Calculated properties

Compound & System & Functional & Remark & Change in optical m* on switching on spin-orbit coupling for the pristine host in the rigid-band approximation (RBA) at the same n-type carrier density [%] \\
\hline
ZnO (space group P63mc) doped with 2.6×10²¹ cm⁻³ As (6.25% of the Zn sublattice) & periodic array of neutral dopants, at the undoped r2SCAN lattice, site symmetry m & DFT-r2SCAN & the same calculation in HSE06 missed its lab check & 0.0 \\